- β-Ga2O3, Ga_i-C_O complex, C1-symmetric defect at the 3-fold O site, q = +3: DFT-r2SCAN C-O bond distance at the defect site 1.553 Å, total spin moment m_spin 0 μ_B